Calculations on a neutral missing Fe atom (next to 6 Fe and 2 Ni) in Co2Fe5Ni (space group Pm, No. 6) (32-atom supercell, elemental reference states) with PET-OMat-S (machine-learned potential) yield a formation energy of 1.60 eV. Calculations on a neutral missing Be atom in BeHg3Te4 (space group P-43m, No. 215) (32-atom supercell, elemental reference states) with DFT (PBEsol) (remark: doubtful) yield a formation energy of 1.17 eV. With r2SCAN meta-GGA, we obtain for a neutral missing Se atom (site 2 of 3) in Se5Y6Zn (space group C2/m, No. 12) (36-atom supercell, elemental reference states) a formation energy of 4.65 eV. With r2SCAN meta-GGA, we obtain for a neutral missing Ni atom (site 1 of 3) in As3GeNi4Y2 (space group P-4m2, No. 115) (30-atom supercell, elemental reference states) a formation energy of 0.55 eV. Calculations on a neutral missing Ag atom in AgAuBaS2 (space group C2/m, No. 12) (30-atom supercell, elemental reference states) with DFT (PBEsol) yield a formation energy of 0.51 eV. With PET-MAD-S 1.6 (machine-learned potential), we obtain for a neutral missing Ir atom (next to 12 Ir) in Ir7Zn (space group Fm-3m, No. 225) (zinc-rich, 32 atoms/cell) a formation energy of 2.81 eV. With MACE-MPA-0 (machine-learned potential), we obtain for a neutral missing Ga atom (site 3 of 3) in Cu3Ga4PdY2 (space group P-4m2, No. 115) (30-atom supercell, elemental reference states) a formation energy of 1.77 eV. With PET-MAD-S 1.6 (machine-learned potential), we obtain for a neutral Ru vacancy (site 1 of 2) in Ti4Ru2NiAl9 (space group P4mm) (32-atom cell, from the pure elements) a formation energy of 1.54 eV.